Calculated properties

- intermetallic V8Au [I4/mmm]: r²SCAN formation energy -0.07 eV/atom
- melilite-type Sr2ZnSi2O7: r²SCAN (remark: signs depend on the cell's orientation) linear electrooptic coefficient r41 (electronic only) 0.08 pm/V, linear electrooptic coefficient r63 (electronic only) 0.08 pm/V